CdSnO₂ (P4mm), at a pressure of 4.5 GPa; LDA (remark: doubtful: the gap is so narrow that the bands may be crossed or inverted); computed band gap 0.12 eV
CuAsF₄ (Cmmm), at a pressure of 12 GPa; PBEsol; magnetic moment 0.04 μB per atom
Sr₂ZrPbO₆ (Amm2); PBEsol (remark: doubtful); hole mass (harmonic mean over directions) 1.101 m_e
ordered Ta₁.₅Nb₀.₅O₅ (Pmm2); HSE06@PBE; computed band gap 3.68 eV
LuY (P-6m2); PBE; volume 31.0 Å³ per atom
CrN (P6₃/mmc); PBE; density of states within about 0.2 eV of the Fermi level 0.754 states/eV per atom
KHgCl₃ (Pm-3m); r2SCAN; density of states within about 0.2 eV of the Fermi level 0.036 states/eV per atom
B₂NP (Cm), uniaxial strain ε = +2.4% along [001]; r²SCAN+rVV10; energy relative to the unstrained cell 7.472 meV/atom; uniaxial stress, positive in tension 10.53 GPa